First-principles data

Within r2SCAN, VRhZn [P4/nmm, No. 129] is found to have an absorption of a small sphere in water (400 to 700 nm) of 9.0 μm²/μm³ and an absorption of a small sphere in water (700 to 1350 nm) of 2.8 μm²/μm³. Within r2SCAN, MgPd6As4 [P-6m2, No. 187] is found to have an elastic constant (C11) of 180 GPa, an elastic constant (C12) of 129 GPa, an elastic constant (C13) of 116 GPa, an elastic constant (C33) of 152 GPa and an elastic constant (C44) of 7.0 GPa. KDyMgBr6 [P-31c, No. 163] was studied in r2SCAN+rVV10, where its formation energy equals -2.0 eV/atom. Fr2NaAmCl6 [Fm-3m, No. 225] was studied in r2SCAN+rVV10 shifted to the HSE06 gap, where its refractive index at long wavelengths equals 1.66, its electronic permittivity equals 2.76, its refractive index at 589 nm equals 1.68, its Abbe number equals 40, its onset of direct absorption at 1 per μm equals 3.11 eV and its calculated onset above band gap equals 0.10 eV. NaErWMoO8 [I-4, No. 82] was studied in r2SCAN, where its electrons per atom (filled shells, O 2p) equals 4.8 and its band centre from the valence band top (filled shells, O 2p) equals -2.18 eV. Within r2SCAN+rVV10, Cs2Rb2KCuSb2 [R-3m] is found to have a distance to the next valence band of 0.00 eV. Ba4SiSeI2 [P2/m, No. 10] was studied in HSE06, where its calculated band gap equals 0.3 eV. Sc3Te [P2_1/m, No. 11] was studied in r2SCAN, where its resistivity times mean free path along worst axis equals 135 ×10⁻¹⁶ Ω m².